{"compound": "Pr5Sn3", "space_group": "P63/mcm", "method": "r2SCAN meta-GGA", "total magnetic moment without the 4f contribution [μB per formula unit]": 0.69, "magnetization μ₀M without 4f moments [T]": 0.031, "percent spin polarization at the Fermi level excluding 4f moments": -9}